Computed values

| Crystal | Space group | Case | Method | Remark | Result |
|---|---|---|---|---|---|
| FeNiBeSi2 | P3m1 | - | r2SCAN meta-GGA | - | cell volume per atom 11.3 A^3/atom |
| NdTiO2N | Pnma | - | r2SCAN meta-GGA | 4f levels left out | theoretical E_g 1.11 eV |
| Sr2AgPI2 | P6_3/mmc | - | r2SCAN+rVV10 | - | theoretical direct band gap 1.27 eV |
| Hf3Si2 | P4/mbm | - | isotropic Eliashberg theory in PBEsol | - | superconducting transition temperature from isotropic Eliashberg theory 0.2 K |
| MgSb2I2 | R-3m | - | r2SCAN+rVV10 | - | cell volume per atom 35.5 A^3/atom |
| Rb3LuGe3O9 | Pnma | - | r2SCAN meta-GGA | - | total magnetic moment per atom 0.00 μB per atom |
| Cs3VO3Se | R3c | - | r2SCAN+rVV10 | - | enthalpy of formation -2.17 eV per atom |
| SrAgPb | P6_3/mmc | wavelength: 633, thickness: 10 | r2SCAN+rVV10, from the optical spectrum | - | free-carrier plasma frequency ω_p 4.37 eV |
| MgSnTe2 | P3m1 | - | r2SCAN+rVV10 | - | total magnetic moment per atom 0.00 μB per atom |
| HgTaS2 | P-6m2 | - | DFT-LDA | - | crystal density 9.38 g/cc; density of states at the Fermi level 0.49 per eV per atom |
| YAu2Cd | Fm-3m | - | r2SCAN meta-GGA | - | cell volume per atom 20.8 A^3/atom |
| BaSeO3 | P21/m | - | HSE06+D3 | - | theoretical direct band gap 5.28 eV; crystal density 5.21 g/cc; formation energy with respect to competing phases -136 meV per atom |
| LuYSb2 | P4/mmm | - | DFT (PBEsol) | - | lowest principal resistivity ρ_min at room temperature (phonon scattering only) 18.44 μΩ-cm; electrical resistivity anisotropy ratio (max/min) 1.20; phonon-limited electrical resistivity at 77 K from the Ziman formula 3.46 μΩ-cm; relative temperature coefficient of the electron-phonon resistivity, d(ln ρ)/dT, at room temperature 0.36 % per K; Drude transport lifetime τ_tr at room temperature 35.6 fs; plasma frequency (PBEsol) 2.57 eV |
| Sc2GaSe2F5 | I-4m2 | - | r2SCAN meta-GGA | - | cell volume per atom 19.5 A^3/atom |
| Cd(HCO2)2 | Pnnm | - | HSE06 hybrid DFT | - | theoretical E_g 5.87 eV |
| TlBaScBr6 | P-1 | - | r2SCAN+rVV10 | - | max. Brillouin FOM (n⁷p²/ρv) 898 10⁻⁹ m² s/kg; mean refractive index change per unit pressure 54.25 10⁻³ per GPa; maximum acousto-optic figure of merit M_2 for longitudinal waves 133.8 10⁻¹⁵ s³/kg |